Calculated properties

| crystal | space group | case | functional | result |
|---|---|---|---|---|
| Cs2N3Br | P4/mbm | CB electrons | r2SCAN + SOC | Seebeck coefficient at 900 K (doping 1e+18 per cm³) -621 μV/K; Seebeck coefficient at 900 K (doping 1e+19 per cm³) -424 μV/K; Seebeck coefficient at 900 K (doping 1e+20 per cm³) -238 μV/K; Seebeck coefficient at 900 K (doping 1e+21 per cm³) -110 μV/K |
| AgNa3S2 | Ibam | at a temperature of 300 K | r2SCAN | median free path (heat carriers) 22 nm; median speed (heat carriers) 1.9 km/s; median lifetime (heat carriers) 12 ps |